Calculated properties

Formula	Symmetry	System	Theory	Specific surface energy [J/m2]
Al4C6Hf3	R-3m	(0001) face, top layer Al, then C	r2SCAN	1.17
SrAu3Ge	P4/nmm	(100) surface, ending in half a plane of SrAuGe over 2 Au	r2SCAN	0.71
Cs3Au2Br11	P21/c	(010) surface, ending in Br over half a plane of Br, Br, Cs, Br, Br, Au, half a plane of Br and Cs	r2SCAN+rVV10	0.25
zinc carbodiimide	I-42d	(310) face, top layer Zn, then N	r2SCAN	0.61
Mg2O3Zn	P-3m1	(10-12) face, top layer Mg2O3Zn, then Mg2O3Zn	r2SCAN	1.00
V3Al2C	P4132	(110) surface, ending in 2 V over 2 Al	r2SCAN	2.39
B2RuTb	Pnma	(101) face, top layer Tb2Ru, then 2 B	r2SCAN	1.77
hexagonal perovskite barium nickel trioxide	-	(20-21) face, top layer a half-occupied layer of Ni, then O	r2SCAN+U	1.43
CsOH·2H2O	Pca21	(010) surface, ending in O over H	r2SCAN	0.28
Ga3Ni2	P-3m1	(01-11) face, top layer Ga, then Ni	r2SCAN	1.37
MnS6Te2	C2/m	(10-1) face, top layer a half-occupied layer of S, then a half-occupied layer of Te, a half-occupied layer of S, a half-occupied layer of Mn, a half-occupied layer of S, a half-occupied layer of Te, a half-occupied layer of S and S	r2SCAN+rVV10	0.24
B2CuO6Sr2	P2_1/c	(001) face, top layer 2 O, then SrB	r2SCAN	0.79
HfZr3O8	P-1	(102) surface, ending in 4 O over 2 O	r2SCAN	1.51
AlCa2MoO6	P2_1/c	(10-1) face, top layer 2 O, then O	r2SCAN+U	1.50
lanthanum sulphate	C2/c	(001) face, top layer a half-occupied layer of O, then O	r2SCAN	0.38
Fe2Hf3Zr2	C2/m	(20-1) face, top layer a half-occupied layer of Zr, then Hf	r2SCAN	1.94
CaF7Nb	P2_1/m	(010) face, top layer F, then F and CaNbF3	r2SCAN	0.24
YPdSi	Pmmn	(001) surface, ending in Pd over Si and Y	r2SCAN	1.73
CaCuGeSi2Sr	Fmmm	(001) face, top layer a half-occupied layer of Ca, then Ge	r2SCAN	1.24
Co2InSm	Pmma	(001) face, top layer In, then Sm	r2SCAN	0.81
chalcopyrite copper indium selenide	-	(110) face, top layer Se, then CuIn	r2SCAN	0.41
orthorhombic iridium monosilicide	-	(011) face, top layer Si, then Ir	r2SCAN	1.67
B2 TlYb	-	(111) face, top layer a half-occupied layer of Tl, then Yb	r2SCAN	0.87
Bi2O13P4	C2/c	(110) face, top layer 2 O, then Bi2O4	r2SCAN	0.33